the study of a defect (r²SCAN, against HSE06's band edges) run on Ag3SbS4 (space group No. 31), Zr_Sb defect finished: defect formation energy (DFE) with E_F at the center of the band gap, under defect-favoring growth conditions = 1.31 eV
the study of a defect (r²SCAN, against HSE06's band edges) run on Ca4Ta6O19 (space group No. 197), Ti_Ta defect finished: defect formation energy (DFE) with E_F at the center of the band gap, under defect-favoring growth conditions = 0.31 eV
the study of a defect (r²SCAN+rVV10, against HSE06's band edges, with one trapped carrier's self-interaction removed) run on ordered MgTe0.5Se0.5 (space group No. 160), Li_Mg defect finished: defect formation energy (DFE) with E_F at the center of the band gap, under defect-favoring growth conditions = 0.39 eV
the study of a defect (r²SCAN, against HSE06's band edges) run on Pb2MgO5 (space group No. 63), Ga_Pb defect finished: defect formation energy (DFE) with E_F at the center of the band gap, under defect-favoring growth conditions = 1.29 eV, defect formation energy E_f (most stable site, E_F at mid-gap, growth conditions favoring the defect) = 1.29 eV